Simulation summary

Calculations on the (100) surface of SnI2 (C2/m) (ending in I over I and Sn, from the bulk band edges) with r²SCAN+rVV10 yield an EA of 3.91 eV.
Calculations on the (010) surface of Ba3Sc(CO3)F7 (Cmcm) (ending in half a plane of F over C, from the bulk band edges) with r2SCAN meta-GGA yield an EA of 2.36 eV.
Calculations on the (10-11) rhombohedral MnCa4F10 surface (R-3m) (top layer F, then F, Ca, F, Ca, F, F and Mn, from the bulk band edges) with HSE06 hybrid DFT yield an EA of 1.82 eV.
With r²SCAN+rVV10, we obtain for the (132) orthorhombic Cd3TeS2 surface (Fdd2) (top layer Cd3TeS2, then Cd3TeS2, from the bulk band edges) an EA of 4.67 eV.
Calculations on the (10-11) hexagonal strontium manganite surface (P6_3/mmc) (top layer O (out of SrO3), then Sr, from the bulk band edges) with r²SCAN+U yield an EA of 3.07 eV.
Calculations on the (011) orthorhombic AlCuSeS surface (I2_12_12_1) (top layer Cu, then S, from the bulk band edges) with HSE06 hybrid DFT yield an EA of 3.38 eV.
Calculations on the (001) tetragonal Mo2Ba3O7 surface (I4/mmm) (top layer O, then Ba, from the bulk band edges) with HSE06 hybrid DFT yield an EA of 0.39 eV.
With r2SCAN meta-GGA, we obtain for the (001) triclinic calcium pyrovanadate surface (P-1) (top layer O, then O and CaO, from the bulk band edges) an EA of 3.89 eV.
Calculations on the (100) surface of CdZnSe2 (Pnma) (ending in CdSe over Zn, from the bulk band edges) with HSE06 hybrid DFT yield an EA of 4.80 eV.
With HSE06 hybrid DFT, we obtain for the (10-1) triclinic Gd2B4O9 surface (P-1) (top layer BO, then O, from the bulk band edges) an EA of 1.09 eV.
With r2SCAN meta-GGA, we obtain for the (001) monoclinic CaS3O10 surface (P2_1/c) (top layer O (out of 3 O), then O, S, O, 2 O (out of 3 O), SO, O, O, CaO2, 2 S, CaO2, O, O, SO, 3 O, O, S, O, O, S, O, 3 O, SO and 2 O, from the bulk band edges) an EA of 3.22 eV.
With HSE06 hybrid DFT, we obtain for the (110) surface of Sr2GaTaO6 (I4/m) (ending in Sr2O2 over O, from the bulk band edges) an EA of -0.62 eV.